Calculated properties

Task: estimate the r²SCAN on PBEsol geometries result for randomly placed interstitial N atoms in Rh [Fm-3m] (5.8 per 100 lattice sites).
Answer: rough share of the projected density of states at the Fermi level (on Rh) 100 % and rough share of the projected density of states at the Fermi level (on N) 0.0 %

Task: estimate the r²SCAN on PBEsol geometries result for chemical (antisite) disorder in orthorhombic TiAl2 [Cmmm, no. 65] (long-range order parameter -0.01, where 1 is ordered and 0 random) (remark: run without spin, though such a defect may be magnetic).
Answer: rough share of the projected density of states at the Fermi level (on Ti) 89 % and rough share of the projected density of states at the Fermi level (on Al) 11 %

Task: estimate the r²SCAN on PBEsol geometries result for amorphous Mo3Al (melt-quenched) (remark: a learned potential made the glass).
Answer: rough share of the projected density of states at the Fermi level (on Mo) 98 % and rough share of the projected density of states at the Fermi level (on Al) 2 %

Q: What does r²SCAN on PBEsol geometries give for LiAl in the amorphous state (melt-quenched) (remark: a learned potential made the glass)?
A: The rough share of the projected density of states at the Fermi level (on Li) is 36 % and the rough share of the projected density of states at the Fermi level (on Al) is 64 %.

Q: What does r²SCAN on PBEsol geometries give for randomly located hydrogen interstitial defects (H_i) in tetragonal Al2Cu [I4/mcm, no. 140] (11.9 per 100 lattice sites)?
A: The rough share of the projected density of states at the Fermi level (on Cu) is 55 %, the rough share of the projected density of states at the Fermi level (on Al) is 44 % and the rough share of the projected density of states at the Fermi level (on H) is 1 %.

Task: estimate the r²SCAN on PBEsol geometries result for randomly placed O atoms on N sites in Mo2N [I41/amd] (12.0 per 100 lattice sites, or 36% of the N sites) (remark: the perfect host distorts too; even the perfect host changes shape in PBEsol, so it may not keep this structure; a cell changed shape, which a film might not allow).
Answer: rough share of the projected density of states at the Fermi level (on Mo) 95 %, rough share of the projected density of states at the Fermi level (on N) 3 % and rough share of the projected density of states at the Fermi level (on O) 2 %

Task: estimate the r²SCAN on PBEsol geometries result for randomly placed Zr atoms on Si sites in ZrSi2 [Cmcm] (2.9 per 100 lattice sites, or 4% of the Si sites) (remark: many defects may have changed form on relaxing).
Answer: rough share of the projected density of states at the Fermi level (on Zr) 75 % and rough share of the projected density of states at the Fermi level (on Si) 25 %

Q: What does r²SCAN on PBEsol geometries give for randomly located hydrogen interstitial defects (H_i) in cubic W [Im-3m, no. 229] (3.0 per 100 lattice sites)?
A: The rough share of the projected density of states at the Fermi level (on W) is 100 % and the rough share of the projected density of states at the Fermi level (on H) is 0.0 %.